Computed values

r²SCAN predicts that the CaPtGa(0 1 0) surface (Pnma) (8.8 Å thick film) has a surface energy σ of 1.1 J m-2.
GGA-PBEsol predicts that an antimony substitutional on selenium in HgZnSSe (P3m1) (sublattice concentration 1/9) (remark: doubtful) has a net spin magnetic moment per cell of 0.499 Bohr magnetons and a max. atomic spin moment m_s of 0.087 Bohr magnetons.
PBEsol+D3(BJ) gives a neutral In vacancy in In2GaAlO6 (P-6m2) (30-atom cell, from the pure elements) (remark: doubtful: it includes the strain energy of another functional's geometry) a formation enthalpy of 9.5 eV.
GGA-PBE gives a zinc substitutional on boron in BAlSb2 (R3m) (sublattice concentration 1/7) an electronic density of states near the Fermi level (within about 0.4 eV) of 0.126 states/eV per atom.
PBEsol+D3(BJ) gives BiSbSeTe2 (R3m) an atomic volume of 29 Å³/atom.
rev-vdW-DF2 gives a 2D sheet of GeBiSbTe4 (R3m) (2-layer slab) (remark: doubtful) an E_vac − E_F of 5.4 eV.
MACE-MPA-0 (machine-learned potential) predicts that Li3AlGa2O6 (C2/m) has an atomic volume of 8 Å³/atom.
LDA gives NaCrSe2 (R-3m) a max. atomic spin moment m_s of 3.313 Bohr magnetons. As measured, it has an ordered moment of 2.3 μB (for Cr, neutron diffraction).
GGA-PBE predicts that the ordered NiSi0.5Ge0.5(0 1 0) surface (Pmc2_1) (11.5 Å thick film) has an electronic density of states near the Fermi level (within about 0.2 eV) of 0.503 states/eV per atom.
SevenNet-l3i5 (machine-learned potential) predicts that Pb4SnSe5 (I4/mmm) has a C44 of 12.70 GPa, a ν_H of 0.298, a polycrystalline longitudinal elastic wave velocity v_l of 3.143 km s⁻¹, a speed of sound (shear waves, polycrystal) of 1.687 km s⁻¹ and a θ_D from elastic constants of 181.2 K.
LDA gives the (100) surface of HfCoNiSi2 (I-4m2) (5.5 Å film) (remark: doubtful: it includes the strain energy of another functional's geometry) a surface energy σ of 2.9 J m-2.
GGA-PBE gives the TiTa2Si6(0 0 1) surface (C222) (13.1 Å thick film) an E_vac − E_F of 3.9 eV.
GGA-PBE predicts that the (11-20) surface of CuInTe2 (P3m1) (4.4 Å film) has an ionisation energy of 4.9 eV.
GGA-PBEsol gives the neutral tin vacancy (6-fold site) in Hf3Sn3N8 (R-3m) (28-atom cell, chemical potentials of the pure elements) a formation enthalpy of 7.0 eV.
r²SCAN predicts that YInAlN3 (P3m1) has a computed widest gap in the density of states around E_F of 2.057 eV and a computed electronic gap between occupied and empty levels of 2.057 eV.
LDA gives HfSSe (P-3m1) a computed electronic gap between occupied and empty levels of 0.186 eV.